Computed values

crystal, space group, system, theory, remark, defect formation energy [eV]
barium indium vanadium fluoride BaInVF₆, P3m1, "neutral Ba self-interstitial, 27-atom cell, chemical potentials of the pure elements", HSE06, doubtful: it includes the strain energy of another functional's geometry, -0.64
lanthanum silver silicide La₂AgSi, P2₁/m, "neutral Ag vacancy, 32-atom cell, chemical potentials of the pure elements", r²SCAN+SOC, doubtful: it includes the strain energy of another functional's geometry, 0.82
Cd₅ZnS₂Se₄, Cm, "neutral Se-on-S antisite defect (site 2 of 2), 36-atom cell, chemical potentials of the pure elements", r²SCAN+D3(BJ)-ATM, -, 0.25
Ti₂Ta₂Co intermetallic, I4/mmm, "neutral Ti-on-Ta antisite defect, 25-atom cell, chemical potentials of the pure elements", PET-OMat-S (machine-learned potential), doubtful: it relaxed to a cell whose proportions differ from the given one's by over 8%, -0.14
ScCo₄Al₈ intermetallic, I4/mmm, "neutral Co-on-Al antisite defect (next to 6 Al and 4 Co), 26-atom cell, chemical potentials of the pure elements", SevenNet-0 (machine-learned potential), -, 0.42
scandium aluminum nitride Sc₂Al₃N₅, Imm2, "neutral N vacancy (next to 3 Al and 1 Sc), 50-atom cell, chemical potentials of the pure elements", GGA-PBEsol, -, 4.45
Mg₃Cd₃S₅Te, Cm, "neutral Mg vacancy (next to 4 S), 36-atom cell, chemical potentials of the pure elements", r²SCAN, -, 5.94
tungsten molybdenum nitride W₃Mo₅N₄, Pmm2, "neutral N vacancy (site 2 of 4), 24-atom cell, chemical potentials of the pure elements", r²SCAN, -, 0.72
tin germanide SnGe₃, C2/m, "neutral Sn-on-Ge antisite defect (site 6 of 6), supercell of 32 atoms, under tin-rich conditions", HSE06, doubtful: it includes the strain energy of another functional's geometry, 0.19
zirconium titanium nickel antimonide Zr₂TiNi₄Sb₄, I4̄2m, "neutral Ti-on-Ni antisite defect, 33-atom cell, chemical potentials of the pure elements", SevenNet-l3i5 (machine-learned potential), -, -0.63
InAlAsSb, Cm, "neutral In vacancy (next to 4 As), 32-atom cell, chemical potentials of the pure elements", PET-OMat-S (machine-learned potential), -, 3.02
La₂Ni₃Zn₅ intermetallic, P4̄m2, "neutral Ni self-interstitial, 30-atom cell, chemical potentials of the pure elements", HSE06, doubtful: it includes the strain energy of another functional's geometry, 0.17
magnesium cadmium sulfide MgCdS₂, R3m, "neutral S vacancy (next to 4 Mg), 32-atom cell, chemical potentials of the pure elements", HSE06, doubtful: it includes the strain energy of another functional's geometry, 4.63
Ba5Ca, P4/mmm, "neutral He interstitial, 24-atom cell, Ca-rich", TM, doubtful: it includes the strain energy of another functional's geometry, 0.60
HfTa4Nb2C7, P-1, "neutral Nb vacancy, 28-atom cell, from the pure elements", GGA-PBEsol, -, 5.01
BaMgPdZn, R3m, "neutral Ba vacancy, 32-atom cell, from the pure elements", GGA-PBEsol, -, 2.48
titanium telluride TiTe₂, P6₃mc, "neutral H at an interstitial site, supercell of 24 atoms, under tellurium-rich conditions", rVV10, -, 0.82
lanthanum aluminum germanide La₂Al₂Ge, Cmcm, "neutral Al vacancy (next to 1 Al and 2 Ge), 30-atom cell, chemical potentials of the pure elements", LDA, doubtful: it includes the strain energy of another functional's geometry, 1.97
calcium aluminum fluoride CaAlF₆, Fm3̄m, "neutral Al vacancy, 32-atom cell, chemical potentials of the pure elements", r²SCAN, -, 21.06
copper zinc rhodium oxide CuZnRhO₄, Imma, "neutral Cu vacancy, 28-atom cell, chemical potentials of the pure elements", GGA-PBEsol, -, 1.63
TiPtAl intermetallic, P6₃/mmc, "neutral Ti vacancy, 36-atom cell, chemical potentials of the pure elements", PET-OMat-S (machine-learned potential), -, 1.87
Bi2Se3, P21/m, "neutral Se-on-Bi antisite (site 2 of 2), 40-atom cell, Se-rich", optPBE-vdW, doubtful: it includes the strain energy of another functional's geometry, 1.04
Mg₆GaSn intermetallic, P4/mmm, "neutral Ga-on-Mg antisite defect (next to 8 Mg and 4 Sn), 32-atom cell, chemical potentials of the pure elements", vdW-DF3-opt1, -, 0.11
hafnium zirconium tantalum nitride Hf₃Zr₃TaN₈, R3̄m, "neutral Ta-on-Zr antisite defect, 30-atom cell, chemical potentials of the pure elements", r²SCAN, -, 1.90